Computed values

1. MgIn₂SnO₆ (R3): r2SCAN meta-GGA electron DOS effective mass 0.25 m_0, conduction-band effective DOS at 300 K 3.1e+18 per cm³, spacing of the two lowest CBs 3.68 eV, effective mass of a hole (m*h) 3.1 m_0, mh* (DOS) 10 m_0, 300 K effective density of valence-band states NV 8.3e+20 per cm³